Relaxed structures from a DFT study of one Nb atom on free-standing monolayer 1H-WSe2 with a vacancy of one W and all its six Se neighbours

They can include metastable forms and reference structures, such as a clean host or a free molecule. Learned potentials proposed many of the starting structures, and made any amorphous part.

A slab (NbSe48W26, net moment 3 μB), relaxed in r2SCAN+rVV10:
75
Lattice="14.8463 8.5715 0 -14.8463 8.5715 0 0 0 17" pbc="T T F"
Se -1.619 4.56 6.719
Se 1.576 4.612 6.691
Se -4.97 4.698 6.68
Se 4.901 4.667 6.736
Se -3.316 7.546 6.726
Se -10.052 7.608 6.692
Se -6.647 7.601 6.713
Se -0.028 7.56 6.715
Se 3.273 7.564 6.712
Se 6.617 7.587 6.741
Se 10.062 7.621 6.734
Se -11.829 10.299 6.658
Se 8.255 10.446 6.682
Se -8.341 10.459 6.737
Se -4.955 10.487 6.742
Se -1.659 10.475 6.682
Se 1.597 10.468 6.68
Se 4.89 10.477 6.726
Se -6.582 13.328 6.748
Se 6.545 13.317 6.716
Se 3.151 13.44 6.721
Se -3.202 13.453 6.735
Se 11.822 10.295 6.817
Se -0.006 13.641 6.82
W 1.336 2.657 8.301
W -11.865 8.378 8.301
W -0.028 11.442 8.302
W 9.909 11.374 8.301
W -1.283 2.63 8.397
W -3.313 5.584 8.361
W -0.035 5.615 8.366
W 3.247 5.635 8.366
W -6.626 5.681 8.371
W 6.579 5.661 8.393
W 11.908 8.344 8.387
W -8.33 8.544 8.367
W -4.974 8.539 8.377
W -1.666 8.546 8.368
W 1.619 8.542 8.37
W 4.921 8.544 8.377
W 8.319 8.576 8.372
W -10.066 11.317 8.372
W -6.641 11.416 8.393
W 6.581 11.405 8.369
W -3.246 11.465 8.373
W 3.192 11.46 8.362
W -4.894 14.303 8.406
W 4.858 14.283 8.367
W -1.653 14.691 8.388
W 1.649 14.697 8.401
Nb -0.049 17.101 8.979
Se -1.637 4.531 10.009
Se 1.577 4.562 9.975
Se -4.952 4.66 10.006
Se 4.873 4.663 10.026
Se -3.312 7.537 10.013
Se -0.027 7.548 10.02
Se -10.094 7.635 9.976
Se -6.653 7.596 10.029
Se 3.265 7.56 10.028
Se 6.619 7.606 10.023
Se 10.09 7.684 10.017
Se -12.011 10.194 10.037
Se -8.359 10.438 10.027
Se -4.936 10.479 10.023
Se -1.624 10.499 10.01
Se 1.573 10.501 10.007
Se 4.884 10.484 10.013
Se 8.294 10.464 10.01
Se 6.537 13.323 10.02
Se -3.134 13.445 10.018
Se 3.117 13.437 10.011
Se -6.584 13.327 10.055
Se 12.859 9.704 10.339
Se -0.002 14.84 10.342

A slab (NbSe48W26, net moment 3 μB), relaxed in r2SCAN+rVV10:
75
Lattice="14.8463 8.5715 0 -14.8463 8.5715 0 0 0 17" pbc="T T F"
Se -1.57 4.875 6.649
Se 1.544 4.873 6.649
Se -9.98 7.523 6.749
Se 9.955 7.523 6.749
Se -3.349 13.369 6.741
Se 3.324 13.369 6.741
Se -4.86 4.661 6.771
Se 4.834 4.66 6.771
Se -6.63 7.58 6.785
Se -3.311 7.647 6.783
Se 3.285 7.646 6.782
Se 6.604 7.58 6.785
Se -0.013 7.74 6.786
Se -11.99 10.151 6.818
Se 11.965 10.15 6.817
Se -8.437 10.428 6.806
Se 8.411 10.428 6.806
Se -5.014 10.477 6.784
Se 4.988 10.477 6.784
Se -1.64 10.604 6.797
Se 1.614 10.604 6.797
Se -6.689 13.271 6.784
Se 6.664 13.271 6.784
Se -0.013 13.762 6.845
W -1.408 3.055 8.312
W 1.383 3.055 8.314
W -4.691 2.759 8.419
W 4.666 2.759 8.42
W -6.535 5.653 8.44
W -3.253 5.683 8.404
W 3.227 5.682 8.403
W 6.51 5.653 8.44
W -0.013 5.801 8.421
W -8.333 8.511 8.439
W 8.308 8.511 8.439
W -4.989 8.567 8.441
W 4.963 8.567 8.44
W -1.666 8.66 8.443
W 1.641 8.66 8.443
W -6.712 11.376 8.445
W 6.686 11.376 8.445
W -3.346 11.461 8.444
W 3.321 11.461 8.444
W -0.013 11.628 8.448
W -5.009 14.228 8.448
W 4.983 14.228 8.448
W -1.945 14.478 8.44
W 1.919 14.478 8.44
W -11.669 8.135 8.45
W 11.644 8.135 8.45
Se -0.013 13.774 10.038
Se -2.673 1.57 10.055
Se 2.649 1.569 10.056
Se -4.842 4.659 10.073
Se 4.817 4.659 10.073
Se -9.978 7.539 10.137
Se 9.953 7.539 10.137
Se -6.628 7.579 10.094
Se -3.308 7.623 10.078
Se 3.282 7.623 10.078
Se 6.603 7.58 10.094
Se -0.013 7.722 10.099
Se -8.456 10.432 10.064
Se 8.43 10.432 10.064
Se -5.014 10.472 10.102
Se 4.989 10.472 10.102
Se -1.642 10.599 10.095
Se 1.617 10.599 10.095
Se -6.696 13.271 10.105
Se 6.671 13.271 10.106
Se -3.341 13.37 10.145
Se 3.316 13.37 10.145
Se -1.6 4.806 10.194
Se 1.575 4.806 10.195
Nb -0.013 2.717 10.351

A slab (NbSe48W26, net moment 3 μB), relaxed in r2SCAN+rVV10:
75
Lattice="14.8463 8.5715 0 -14.8463 8.5715 0 0 0 17" pbc="T T F"
Se -1.597 4.596 6.73
Se 1.585 4.594 6.723
Se -4.951 4.746 6.672
Se 4.955 4.741 6.689
Se -8.301 4.792 6.731
Se 8.298 4.79 6.734
Se -6.646 7.634 6.732
Se -3.295 7.581 6.727
Se 0 7.56 6.735
Se 3.288 7.568 6.733
Se 6.634 7.634 6.727
Se -10.078 7.653 6.722
Se 10.067 7.655 6.729
Se -8.265 10.494 6.687
Se -4.911 10.51 6.733
Se -1.63 10.48 6.687
Se 1.626 10.482 6.685
Se 4.912 10.508 6.732
Se 8.26 10.485 6.672
Se -3.187 13.471 6.723
Se 3.179 13.471 6.723
Se 3.03 1.75 6.82
Se -3.034 1.751 6.791
Se -0.001 13.642 6.817
W 4.925 2.845 8.304
W -4.942 2.852 8.29
W -0.002 11.453 8.303
W -1.279 2.63 8.37
W 1.277 2.651 8.386
W -3.302 5.631 8.367
W -0.003 5.625 8.396
W 3.293 5.612 8.371
W -6.611 5.701 8.377
W 6.618 5.715 8.383
W -9.978 5.76 8.393
W 9.973 5.76 8.396
W -11.918 8.351 8.384
W 11.928 8.363 8.37
W -8.338 8.617 8.368
W -4.951 8.572 8.379
W -1.641 8.555 8.383
W 1.637 8.562 8.381
W 4.947 8.571 8.379
W 8.319 8.616 8.367
W -6.595 11.444 8.381
W 6.603 11.446 8.378
W -3.215 11.483 8.371
W 3.215 11.481 8.368
W -1.655 14.711 8.384
W 1.654 14.715 8.383
Nb 14.844 8.571 9.031
Se -1.633 4.534 10.002
Se 1.621 4.541 10.015
Se -4.931 4.693 10.015
Se 4.938 4.698 10.015
Se -8.298 4.791 10.036
Se 8.297 4.79 10.042
Se -6.652 7.638 10.018
Se -3.299 7.569 10.027
Se 0 7.562 10.041
Se 3.291 7.562 10.022
Se 6.643 7.644 10.027
Se -10.104 7.71 10.012
Se 10.103 7.717 10.002
Se -8.314 10.498 10.015
Se -4.904 10.51 10.023
Se -1.6 10.518 10.016
Se 1.597 10.523 10.016
Se 4.906 10.512 10.019
Se 8.315 10.495 10.016
Se -3.122 13.468 10.014
Se 3.116 13.465 10.011
Se -2.014 1.161 10.325
Se 2.011 1.165 10.328
Se -0.004 14.816 10.328

A slab (NbSe48W26, net moment 3 μB), relaxed in r2SCAN+rVV10:
75
Lattice="14.8463 8.5715 0 -14.8463 8.5715 0 0 0 17" pbc="T T F"
Se 3.007 1.75 6.649
Se -4.941 4.732 6.636
Se 8.277 10.484 6.636
Se -0.012 13.663 6.649
Se -1.608 4.573 6.71
Se 1.568 4.644 6.672
Se 4.887 4.708 6.7
Se -8.276 4.778 6.662
Se 8.249 4.791 6.698
Se -6.639 7.639 6.671
Se -3.296 7.596 6.7
Se -0.025 7.603 6.698
Se 3.261 7.612 6.689
Se 6.62 7.628 6.7
Se -10.053 7.659 6.658
Se 10.082 7.677 6.71
Se -8.346 10.498 6.696
Se -4.963 10.512 6.689
Se 4.911 10.501 6.671
Se -1.634 10.556 6.7
Se 1.581 10.55 6.696
Se 3.187 13.448 6.658
Se -3.238 13.462 6.672
Se -2.971 1.715 6.792
W 1.339 2.695 8.289
W -4.92 2.84 8.262
W 4.776 2.785 8.338
W -3.298 5.622 8.33
W -6.606 5.714 8.32
W 3.242 5.673 8.339
W 6.572 5.703 8.348
W -9.968 5.754 8.308
W -11.842 8.408 8.299
W -8.331 8.58 8.323
W -4.973 8.581 8.338
W -1.653 8.599 8.349
W 1.613 8.598 8.347
W 4.929 8.587 8.338
W 8.329 8.616 8.33
W -6.641 11.446 8.347
W 6.595 11.435 8.32
W -3.292 11.498 8.339
W 3.25 11.495 8.323
W -0.024 11.614 8.338
W -1.665 14.635 8.289
W 1.644 14.622 8.299
W -1.27 2.622 8.389
W -0.036 5.65 8.351
W 9.935 5.778 8.351
W 11.941 8.359 8.389
Nb -0.056 0.032 8.881
Se 2.887 1.679 10.006
Se -1.639 4.552 9.987
Se 1.579 4.602 9.959
Se -4.943 4.696 9.966
Se 4.879 4.705 9.988
Se -8.292 4.787 9.964
Se 8.253 4.791 10.004
Se -6.65 7.627 9.982
Se -3.308 7.583 9.981
Se -0.023 7.6 10.004
Se 3.267 7.611 9.995
Se 6.625 7.644 9.981
Se -10.072 7.656 9.95
Se 10.084 7.714 9.987
Se -8.356 10.476 9.984
Se -4.958 10.508 9.995
Se 4.915 10.516 9.982
Se 8.307 10.504 9.966
Se -1.636 10.565 9.989
Se 1.596 10.569 9.984
Se -3.197 13.474 9.959
Se 3.18 13.466 9.95
Se -0.011 13.803 10.006
Se -1.859 1.073 10.364

A slab (NbSe48W26, net moment 5 μB), relaxed in r2SCAN+rVV10:
75
Lattice="14.8463 8.5715 0 -14.8463 8.5715 0 0 0 17" pbc="T T F"
Se 1.593 4.721 6.825
Se -1.573 4.787 6.765
Se 9.914 7.54 6.765
Se -10.002 7.618 6.834
Se -6.605 7.584 6.845
Se -3.284 7.632 6.846
Se 3.279 7.638 6.844
Se 6.594 7.599 6.846
Se 0.01 7.694 6.84
Se -4.975 10.484 6.844
Se 4.976 10.499 6.845
Se -6.659 13.286 6.84
Se -3.292 13.402 6.825
Se 3.247 13.424 6.834
Se -2.687 1.551 6.883
Se 2.912 1.717 6.873
Se -4.835 4.637 6.872
Se -8.216 4.743 6.85
Se 4.867 4.684 6.854
Se -8.375 10.44 6.856
Se 8.412 10.44 6.872
Se -1.623 10.585 6.854
Se 1.617 10.604 6.856
Se -0.031 13.762 6.873
Nb -0.793 0.457 8.5
W -4.676 2.699 8.5
W 4.753 2.76 8.5
W 1.305 2.897 8.5
W -1.314 3.039 8.5
W -9.918 5.725 8.5
W -6.54 5.662 8.5
W -3.229 5.693 8.5
W 3.253 5.698 8.5
W 6.543 5.673 8.5
W 0.011 5.758 8.5
W 11.557 8.189 8.5
W -11.724 8.343 8.5
W -8.301 8.533 8.5
W 8.301 8.52 8.5
W -4.958 8.569 8.5
W -1.642 8.64 8.5
W 4.946 8.58 8.5
W 1.647 8.654 8.5
W -6.672 11.389 8.5
W 6.673 11.403 8.5
W -3.309 11.476 8.5
W 3.306 11.493 8.5
W -0.014 11.646 8.5
W -4.982 14.254 8.5
W -1.857 14.564 8.5
W 1.759 14.553 8.5
Se -2.687 1.551 10.117
Se 2.912 1.717 10.127
Se -4.835 4.637 10.128
Se -8.216 4.743 10.15
Se 4.867 4.684 10.146
Se -8.375 10.44 10.144
Se 8.412 10.44 10.128
Se -1.623 10.585 10.146
Se 1.617 10.604 10.144
Se -0.031 13.762 10.127
Se 1.593 4.721 10.175
Se -1.572 4.786 10.235
Se 9.915 7.539 10.235
Se -10.003 7.618 10.166
Se -6.605 7.584 10.155
Se -3.284 7.632 10.154
Se 3.279 7.638 10.156
Se 6.594 7.599 10.154
Se 0.01 7.694 10.16
Se -4.975 10.483 10.156
Se 4.976 10.499 10.155
Se -6.659 13.286 10.16
Se -3.292 13.402 10.175
Se 3.247 13.424 10.166

A slab (NbSe48W26, net moment 3 μB), relaxed in r2SCAN+rVV10:
75
Lattice="14.8463 8.5715 0 -14.8463 8.5715 0 0 0 17" pbc="T T F"
Se 1.86 1.075 6.637
Se -2.887 1.677 6.994
Se -1.581 4.601 7.041
Se 1.635 4.551 7.013
Se -4.881 4.703 7.011
Se 4.94 4.695 7.032
Se -8.256 4.79 6.995
Se 8.289 4.786 7.035
Se -6.628 7.643 7.018
Se -3.269 7.61 7.005
Se 0.02 7.599 6.995
Se 3.304 7.582 7.018
Se 6.647 7.627 7.017
Se -10.088 7.713 7.013
Se 10.069 7.655 7.05
Se -8.311 10.503 7.032
Se -4.918 10.516 7.017
Se 4.955 10.508 7.004
Se 8.354 10.475 7.016
Se -1.599 10.57 7.016
Se 1.632 10.566 7.011
Se -3.183 13.465 7.05
Se 3.193 13.474 7.041
Se 0.008 13.805 6.994
Nb 0.054 0.032 8.116
W 1.268 2.623 8.612
W 0.033 5.649 8.649
W -9.938 5.777 8.649
W -11.941 8.359 8.612
W -1.34 2.693 8.711
W -4.777 2.783 8.662
W 4.916 2.839 8.736
W 3.295 5.621 8.669
W -6.575 5.701 8.651
W -3.245 5.672 8.661
W 6.603 5.714 8.678
W 9.965 5.754 8.691
W 11.838 8.407 8.702
W -8.332 8.615 8.669
W -4.932 8.586 8.661
W -1.616 8.598 8.652
W 1.649 8.599 8.65
W 4.969 8.58 8.661
W 8.328 8.58 8.677
W -6.598 11.434 8.678
W 6.638 11.446 8.652
W -3.253 11.495 8.676
W 3.289 11.498 8.661
W 0.021 11.616 8.662
W -1.647 14.621 8.702
W 1.662 14.637 8.711
Se 2.972 1.717 10.209
Se -1.571 4.644 10.328
Se 1.605 4.574 10.291
Se -4.89 4.707 10.299
Se -8.252 4.79 10.301
Se 8.273 4.777 10.336
Se -6.623 7.627 10.299
Se -3.264 7.612 10.31
Se 0.022 7.603 10.301
Se 3.293 7.595 10.299
Se 6.636 7.638 10.328
Se -10.084 7.675 10.291
Se 10.05 7.658 10.342
Se -4.914 10.5 10.328
Se 4.96 10.512 10.31
Se 8.344 10.497 10.303
Se -1.584 10.55 10.303
Se 1.631 10.556 10.299
Se -3.19 13.447 10.342
Se 3.235 13.462 10.328
Se -3.008 1.749 10.352
Se 4.938 4.731 10.363
Se -8.281 10.484 10.363
Se 0.01 13.664 10.352
